DFT results

Crystal	Space group	System	lab value	Functional	Remark	Result
V3TaC2	Imma	(110) surface	-	DFT (r2SCAN)	-	surface energy 2.70 J/m2
Si4Te3Se	P2/c	-	-	r2SCAN+rVV10	-	formation energy 0.23 eV/atom
Sr2MgWO6 (strontium magnesium tungstate)	I4/m	-	-	DFT (r2SCAN)	-	volume 12.4 Å³/atom
Th3ScN	Pm-3m	(111) surface	-	DFT (r2SCAN)	-	surface energy 1.22 J/m2
CoPSe (cobalt phosphoselenide)	Pbca	-	-	DFT (PBEsol)	-	net magnetic moment 0.00 μB/atom
TlAgTi4P6O24	R-3	-	-	hybrid DFT (HSE06)	-	computed least direct gap 3.99 eV; computed band gap with spin-orbit coupling 3.96 eV; density 3.82 g/cm³; energy above competing phases 5 meV/atom
AlBaBO4	Cm	-	-	DD-r2SCANH with spin-orbit coupling	-	computed band gap 7.87 eV
AlZn2AgSe4	I-4	-	-	DFT (r2SCAN)	no self-trapped carrier was found	hole self-trapping energy 0.00 eV
GaIr2O6	P321	(10-10) surface	-	DFT (r2SCAN)	-	surface energy 1.66 J/m2
SnSiO3	P2/c	-	-	DFT (r2SCAN)	-	volume 14.9 Å³/atom
ScHf2Sb	I-4	(110) surface	-	DFT (r2SCAN)	on (110), O next to Hf and Sc, H to Hf	barrier to splitting adsorbed H2O in r2SCAN 0.00 eV; transition-state energy for splitting H2O in r2SCAN -1.019 eV
CsSnSe3	P-1	-	density 4.762 g/cm³ (triclinic, single crystal, X-ray density)	r2SCAN+rVV10	-	density 5.00 g/cm³; energy above competing phases 39 meV/atom; cohesive energy 3.25 eV/atom